## ordered Mg0.5Cd0.5Se0.5Te0.5 (R3m)
PBEsol+D3(BJ) results
average electron effective mass: 0.13 m_0

## AlAsGeSe (P3m1)
rVV10 results
average electron effective mass: 0.11 m_0